According to PET-MAD-S 1.6+D3(BJ) (machine-learned potential), CsLaCdS3 (Cmcm) has a volume of 30.5 Å³ per atom.
According to DFT-LDA, Cu8Nb (I4/mmm) (on the lattice of NbRh8) has a density of states within about 0.2 eV of the Fermi level of 0.734 states/eV per atom.
According to HSE06+D3, SiP2O6F2 (P-3) (-0.75% biaxial strain in the (0001) plane) (remark: doubtful) has a hole mass (harmonic mean over directions) of 2.639 m_e.
At the GGA-PBEsol level, Pb4GeTe5 (I4) shows a mean electron effective mass of 0.20 electron masses.
At the rev-vdW-DF2 level, COTe (R3m) shows a shear modulus (Hill average) of 4.64 GPa, a Young's modulus (Hill average) of 10.69 GPa, an elastic constant C11 of 9.81 GPa, an elastic constant C12 of 3.00 GPa and an elastic constant C13 of -2.20 GPa.
According to HSE06 hybrid DFT, W2HfN3 (P21/m) has a density of states within about 0.4 eV of the Fermi level of 0.203 states/eV per atom.
According to HSE06 hybrid DFT, vanadium monoselenide (P63/mmc) (+2.4% biaxial strain in the (10-10) plane, other dimensions held) (remark: not the ground state) has a calculated band gap of 1.55 eV.
At the AM05 level, gallium antimonate (Pnc2) (remark: doubtful) shows a hole mass (harmonic mean over directions) of 2.655 m_e.
According to GGA-PBEsol, Pt4Sr2Si3 (I-4m2) (-3% biaxial strain in the (100) plane, other dimensions held) has a reflectance at 589 nm of 47.78 %, a refractive index at 589 nm of 2.890, an extinction coefficient at 589 nm of 2.647, a refractive index at 193 nm of 1.498 and an extinction coefficient at 193 nm of 1.620.
At the r2SCAN meta-GGA level, ZnLiNaTe2 (P3m1) shows a calculated band gap of 1.41 eV.
At the rev-vdW-DF2 level, WTaSSe3 (P-3m1) (at 6 GPa) shows a density of states within about 0.4 eV of the Fermi level of 0.344 states/eV per atom.
According to DFT-LDA, Cr2Ti2HfN5 (R-3m) (remark: not the ground state; doubtful: it includes the strain energy of another functional's geometry) has a formation energy of -1.52 eV per atom.